crystal  space group  case  method  remark  result
nickel monosilicide  Pnma, #62  In dissolved, rich limits set by the pure elements or spontaneous vacancies, ignoring other compounds  RPBE on r²SCAN geometries  the same calculation in r2SCAN missed its lab check; this route is in doubt  equilibrium activation energy of diffusion by Si vacancies, from its most stable site (Ni-rich) 1.75 eV; equilibrium activation energy of diffusion by Si vacancies, from its most stable site (Si-rich) 2.68 eV
the gas-phase ion-pair formation e⁻ + Sc(MeCp) → Sc⁺ + MeCp⁻ + e⁻  -  -  r²SCAN-D4//ωB97X-D3(BJ)  not checked against measurements; an electronic state is unsure  thermochemical threshold energy at 0 K 8.46 eV